r2SCAN meta-GGA run on tetragonal Ta₅W₃ (space group P4/mmm), (001) surface (remark: on the second side of (001), next to Ta) finished: DFT-r2SCAN reaction barrier for CH₄ dissociation starting from the free molecule and clean surface = 0.622 eV, energy of dissociatively adsorbed CH₄ with adjacent fragments, using the r²SCAN functional = -0.91 eV, r2SCAN saddle-point energy for CH₄ dissociation = 0.62 eV
r2SCAN meta-GGA run on rhombohedral ordered Hf₀.₇₅Ti₀.₂₅C (space group R-3m), (01-18) surface (remark: on (01−18), C next to Hf, H to C and Hf) finished: DFT-r2SCAN reaction barrier for CH₄ dissociation starting from the free molecule and clean surface = 1.085 eV, dissociation barrier of adsorbed CH₄ (r2SCAN) = 1.21 eV, r2SCAN saddle-point energy for CH₄ dissociation = 1.09 eV
r2SCAN meta-GGA run on orthorhombic Ta₂Ni₅ (space group Ibam), (100) surface (remark: on (100), C next to Ta, H to Ni and Ta) finished: DFT-r2SCAN reaction barrier for CH₄ dissociation starting from the free molecule and clean surface = 0.505 eV, dissociation barrier of adsorbed CH₄ (r2SCAN) = 0.60 eV, r2SCAN saddle-point energy for CH₄ dissociation = 0.51 eV
r2SCAN meta-GGA run on orthorhombic ordered Mg₀.₂₅Zn₀.₇₅O (space group Pmn2₁), (210) surface (remark: on (210), C next to Mg, H to O) finished: DFT-r2SCAN reaction barrier for CH₄ dissociation starting from the free molecule and clean surface = 0.58 eV, dissociation barrier of adsorbed CH₄ (r2SCAN) = 0.89 eV, r2SCAN saddle-point energy for CH₄ dissociation = 0.58 eV, energy of dissociatively adsorbed CH₄ with adjacent fragments, using the r²SCAN functional = 0.39 eV
r2SCAN meta-GGA run on YMgRhIn3 (space group Pmma), (001) surface (remark: on the Rh side of (001), C next to Y, H to Rh and Y) finished: DFT-r2SCAN reaction barrier for CH₄ dissociation starting from the free molecule and clean surface = 1.438 eV, r2SCAN saddle-point energy for CH₄ dissociation = 1.44 eV
r2SCAN meta-GGA run on La3ZnSi3 (space group Cmcm), (001) surface (remark: on (001), C next to La, H to La and Si) finished: DFT-r2SCAN reaction barrier for CH₄ dissociation starting from the free molecule and clean surface = 0.846 eV, dissociation barrier of adsorbed CH₄ (r2SCAN) = 1.03 eV, r2SCAN saddle-point energy for CH₄ dissociation = 0.85 eV, energy of dissociatively adsorbed CH₄ with adjacent fragments, using the r²SCAN functional = 0.46 eV
r2SCAN meta-GGA run on cubic Sc₃TlB (space group Pm-3m), (100) surface (remark: on the Sc2B side of (100), C next to Sc, H to B and Sc) finished: DFT-r2SCAN reaction barrier for CH₄ dissociation starting from the free molecule and clean surface = 0.443 eV, energy of dissociatively adsorbed CH₄ with adjacent fragments, using the r²SCAN functional = -1.19 eV, r2SCAN saddle-point energy for CH₄ dissociation = 0.44 eV
r2SCAN meta-GGA run on hexagonal YMgAu (space group P-62m), (11-20) surface (remark: on the Y2Mg side of (11−20), C next to Y, H to Au and Y) finished: DFT-r2SCAN reaction barrier for CH₄ dissociation starting from the free molecule and clean surface = 0.80 eV, dissociation barrier of adsorbed CH₄ (r2SCAN) = 0.93 eV, r2SCAN saddle-point energy for CH₄ dissociation = 0.80 eV
r2SCAN meta-GGA run on orthorhombic YNiZn (space group Pnma), (210) surface (remark: on (210), C next to Y, H to Ni and Y) finished: DFT-r2SCAN reaction barrier for CH₄ dissociation starting from the free molecule and clean surface = 0.749 eV, dissociation barrier of adsorbed CH₄ (r2SCAN) = 0.99 eV, r2SCAN saddle-point energy for CH₄ dissociation = 0.75 eV
r2SCAN meta-GGA run on orthorhombic Ta₁₃W₃ (space group Amm2), (001) surface (remark: on the Ta3W side of (001), next to Ta) finished: DFT-r2SCAN reaction barrier for CH₄ dissociation starting from the free molecule and clean surface = 0.495 eV, energy of dissociatively adsorbed CH₄ with adjacent fragments, using the r²SCAN functional = -1.54 eV, r2SCAN saddle-point energy for CH₄ dissociation = 0.49 eV
r2SCAN meta-GGA run on Zr2CoCuSn2 (space group I-42d), (110) surface (remark: on (110), C next to Co and Zr, H to Co) finished: DFT-r2SCAN reaction barrier for CH₄ dissociation starting from the free molecule and clean surface = 0.074 eV, dissociation barrier of adsorbed CH₄ (r2SCAN) = 0.40 eV, r2SCAN saddle-point energy for CH₄ dissociation = 0.07 eV
r2SCAN meta-GGA run on hexagonal CaCu₂In (space group P6₃/mmc), (0001) surface (remark: on the Ca side of (0001), C next to Ca, H to Ca and Cu) finished: DFT-r2SCAN reaction barrier for CH₄ dissociation starting from the free molecule and clean surface = 1.098 eV, r2SCAN saddle-point energy for CH₄ dissociation = 1.10 eV, energy of dissociatively adsorbed CH₄ with adjacent fragments, using the r²SCAN functional = -0.37 eV
r2SCAN meta-GGA run on A15 Nb3Pb (space group Pm-3n), (100) surface (remark: on (100), next to Nb) finished: DFT-r2SCAN reaction barrier for CH₄ dissociation starting from the free molecule and clean surface = 0.088 eV, dissociation barrier of adsorbed CH₄ (r2SCAN) = 0.29 eV, r2SCAN saddle-point energy for CH₄ dissociation = 0.09 eV, energy of dissociatively adsorbed CH₄ with adjacent fragments, using the r²SCAN functional = -1.65 eV
r2SCAN meta-GGA run on CuGa2AsS2 (space group I-4m2), (116) surface (remark: on (116), C next to Ga, H to S) finished: DFT-r2SCAN reaction barrier for CH₄ dissociation starting from the free molecule and clean surface = 1.518 eV, dissociation barrier of adsorbed CH₄ (r2SCAN) = 1.63 eV, r2SCAN saddle-point energy for CH₄ dissociation = 1.52 eV, energy of dissociatively adsorbed CH₄ with adjacent fragments, using the r²SCAN functional = 0.26 eV
r2SCAN meta-GGA run on triclinic LiGeTe₂ (space group P-1), (001) surface (remark: on (001), C next to Ge, H to Ge and Te) finished: DFT-r2SCAN reaction barrier for CH₄ dissociation starting from the free molecule and clean surface = 1.68 eV, dissociation barrier of adsorbed CH₄ (r2SCAN) = 1.83 eV, r2SCAN saddle-point energy for CH₄ dissociation = 1.68 eV
r2SCAN meta-GGA run on ZnSnBi2 (space group I-42d), (110) surface (remark: on (110), C next to Zn, H to Bi and Zn) finished: DFT-r2SCAN reaction barrier for CH₄ dissociation starting from the free molecule and clean surface = 2.098 eV, dissociation barrier of adsorbed CH₄ (r2SCAN) = 2.17 eV, r2SCAN saddle-point energy for CH₄ dissociation = 2.10 eV, energy of dissociatively adsorbed CH₄ with adjacent fragments, using the r²SCAN functional = 1.36 eV
r2SCAN meta-GGA run on tetragonal Pt₈Ge (space group I4/mmm), (301) surface (remark: on (301), next to Pt) finished: DFT-r2SCAN reaction barrier for CH₄ dissociation starting from the free molecule and clean surface = 0.497 eV, energy of dissociatively adsorbed CH₄ with adjacent fragments, using the r²SCAN functional = -0.04 eV, r2SCAN saddle-point energy for CH₄ dissociation = 0.50 eV
r2SCAN meta-GGA run on AgZn2Al (space group Pmm2), (101) surface (remark: on the ZnAl side of (101), C next to Al, H to Al and Zn) finished: DFT-r2SCAN reaction barrier for CH₄ dissociation starting from the free molecule and clean surface = 1.818 eV, dissociation barrier of adsorbed CH₄ (r2SCAN) = 1.92 eV, r2SCAN saddle-point energy for CH₄ dissociation = 1.82 eV, energy of dissociatively adsorbed CH₄ with adjacent fragments, using the r²SCAN functional = 0.86 eV
r2SCAN meta-GGA run on inverse spinel NiFe₂O₄ (space group P4₁22), (001) surface (remark: on (001), C next to Fe, H to Fe and O) finished: DFT-r2SCAN reaction barrier for CH₄ dissociation starting from the free molecule and clean surface = 0.688 eV, dissociation barrier of adsorbed CH₄ (r2SCAN) = 0.83 eV, r2SCAN saddle-point energy for CH₄ dissociation = 0.69 eV
r2SCAN meta-GGA run on tetragonal SrCd₄Sn₂ (space group P4₂/mnm), (211) surface (remark: on (211), C next to Sr, H to Sn and Sr) finished: DFT-r2SCAN reaction barrier for CH₄ dissociation starting from the free molecule and clean surface = 1.953 eV, dissociation barrier of adsorbed CH₄ (r2SCAN) = 2.12 eV, r2SCAN saddle-point energy for CH₄ dissociation = 1.95 eV
r2SCAN meta-GGA run on MnFe2Ga3 (space group P4/mmm), (103) surface (remark: on (103), next to Mn) finished: DFT-r2SCAN reaction barrier for CH₄ dissociation starting from the free molecule and clean surface = 1.144 eV, r2SCAN saddle-point energy for CH₄ dissociation = 1.14 eV, energy of dissociatively adsorbed CH₄ with adjacent fragments, using the r²SCAN functional = 0.29 eV
r2SCAN meta-GGA run on orthorhombic Pt₃Ge₂ (space group Cmcm), (100) surface (remark: on the Pt3Ge side of (100), next to Pt) finished: DFT-r2SCAN reaction barrier for CH₄ dissociation starting from the free molecule and clean surface = 1.114 eV, dissociation barrier of adsorbed CH₄ (r2SCAN) = 1.18 eV, r2SCAN saddle-point energy for CH₄ dissociation = 1.11 eV, energy of dissociatively adsorbed CH₄ with adjacent fragments, using the r²SCAN functional = 0.52 eV